PBEsol on HSE06 geometries run on o-HfO₂ in Pca2₁, Ti-for-Hf substitution adjacent to a Zr-for-Hf substitution, charge -1, spin 1/2, about C1 symmetry, nucleus: O with 3 Hf at 2.09 to 2.20 Å and 1 Ti at 2.18 Å, 2.18 Å from the atom with the most spin (remark: the electron may be partly the host's own) finished: a_iso(¹⁷O) = 2.31 MHz, anisotropic ¹⁷O hyperfine coupling constant b (A∥ = a + 2b) = -2.41 MHz, ¹⁷O NQCC = -1.50 MHz, local spin population from Voronoi analysis = 0.016 electrons
PBEsol on HSE06 geometries run on β-Ga2O3 in C2/m, Ge on Ga's site next to Ti on Ga's site, charge +1, spin 1/2, on the Ga site with 4 O at a mean 1.84 Å and the Ga site with 6 O at a mean 2.00 Å, about C1 symmetry, nucleus: O with 2 Ga at 1.82 to 1.94 Å and 1 Ti at 2.00 Å, 2.0 Å from the atom with the most spin finished: a_iso(¹⁷O) = 1.48 MHz, anisotropic ¹⁷O hyperfine coupling constant b (A∥ = a + 2b) = -1.89 MHz, ¹⁷O NQCC = -3.78 MHz, local spin population from Voronoi analysis = 0.015 electrons
PBEsol on HSE06 geometries run on baddeleyite (ZrO₂), Mn-for-Zr substitution, charge 0, spin 3/2, about C1 symmetry, nucleus: O with 1 Mn at 2.03 Å and 3 Zr at 2.17 to 2.31 Å, 2.03 Å from the atom with the most spin finished: a_iso(¹⁷O) = -0.47 MHz, anisotropic ¹⁷O hyperfine coupling constant b (A∥ = a + 2b) = 1.78 MHz, ¹⁷O NQCC = -2.61 MHz, local spin population from Voronoi analysis = 0.006 electrons
HSE run on MgO in Fm-3m, Ga on Mg's site next to Ga on Mg's site, charge +1, spin 1/2, about C2v symmetry, nucleus: O with 1 Ga at 2.07 Å and 5 Mg at 2.09 to 2.13 Å, 2.07 Å from the atom with the most spin, mean of 2 alike (remark: this charge is never the stable one) finished: a_iso(¹⁷O) = -114 MHz, anisotropic ¹⁷O hyperfine coupling constant b (A∥ = a + 2b) = -9.73 MHz, ¹⁷O NQCC = -1.68 MHz, quadrupolar asymmetry parameter ηQ = 0.10, local spin population from Voronoi analysis = 0.067 electrons, site-projected net spin of s character (PAW sphere) = 0.012 electrons
HSE run on alpha-Al₂O₃ in R3̄c, Cl-for-O substitution adjacent to a Ge-for-Al substitution, charge +1, spin 1/2, about C1 symmetry, nucleus: O with 1 Ge at 1.83 Å and 3 Al at 1.85 to 2.02 Å, 1.83 Å from the atom with the most spin (remark: this charge is never the stable one) finished: a_iso(¹⁷O) = -110 MHz, anisotropic ¹⁷O hyperfine coupling constant b (A∥ = a + 2b) = -19.3 MHz, local spin population from Voronoi analysis = 0.108 electrons, site-projected net spin of s character (PAW sphere) = 0.012 electrons, spin-up minus spin-down p occupation in the atom's PAW sphere = 0.088 electrons
HSE run on ZrHfO₄ in Pc, Mg-for-Hf substitution adjacent to a Si-for-Hf substitution, polar orthorhombic phase, Hf and Zr in alternate (001) planes, charge -1, spin 1/2, about C1 symmetry, nucleus: O with 1 Si at 1.60 Å and 1 Zr at 2.20 Å, 2.72 Å from the atom with the most spin (remark: this charge is never the stable one) finished: a_iso(¹⁷O) = -9.23 MHz, anisotropic ¹⁷O hyperfine coupling constant b (A∥ = a + 2b) = -7.00 MHz, ¹⁷O NQCC = -4.32 MHz, quadrupolar asymmetry parameter ηQ = 0.21, local spin population from Voronoi analysis = 0.038 electrons, site-projected net spin of s character (PAW sphere) = 0.001 electrons
DD-PBE0 on HSE06 geometries run on cubic Y₂O₃ in Ia3̄, Si-for-Y substitution adjacent to a H interstitial, charge +1, spin 1/2, on the Y site with 6 O at a mean 2.28 Å, about C1 symmetry, nucleus: O with 1 Si at 1.67 Å and 3 Y at 2.34 to 2.63 Å, 1.67 Å from the atom with the most spin (remark: this charge is never the stable one) finished: a_iso(¹⁷O) = -65.6 MHz, anisotropic ¹⁷O hyperfine coupling constant b (A∥ = a + 2b) = -12.4 MHz, ¹⁷O NQCC = -3.19 MHz, local spin population from Voronoi analysis = 0.076 electrons
r²SCAN on HSE06 geometries run on alpha-quartz SiO2 in P3221, Tc on Si's site, charge 0, spin 1/2, about C2 symmetry, nucleus: O with 1 Si at 1.62 Å and 1 Tc at 1.86 Å, 1.86 Å from the atom with the most spin, mean of 2 alike (remark: the ground state is unsure; in a test radical the isotropic part was over 25% off the all-electron value) finished: a_iso(¹⁷O) = -9.81 MHz, anisotropic ¹⁷O hyperfine coupling constant b (A∥ = a + 2b) = -11.6 MHz
DD-PBE0 on HSE06 geometries run on hafnon (HfSiO₄), Al-for-Si substitution adjacent to a P-for-Si substitution, charge +1, spin 1/2, about Cs symmetry, nucleus: O with 1 Al at 1.81 Å and 2 Hf at 2.20 to 2.33 Å, with the most spin finished: a_iso(¹⁷O) = -49.3 MHz, anisotropic ¹⁷O hyperfine coupling constant b (A∥ = a + 2b) = -128 MHz, ¹⁷O NQCC = -14.8 MHz, local spin population from Voronoi analysis = 0.861 electrons
r²SCAN on HSE06 geometries run on wurtzite ZnO, Rh-for-Zn substitution, charge +2, spin 1/2, about Cs symmetry, nucleus: O with 3 Zn at 2.02 to 2.03 Å and 1 Rh at 2.05 Å, 2.05 Å from the atom with the most spin (remark: in a test radical the isotropic part was over 25% off the all-electron value) finished: a_iso(¹⁷O) = -2.26 MHz, anisotropic ¹⁷O hyperfine coupling constant b (A∥ = a + 2b) = -1.95 MHz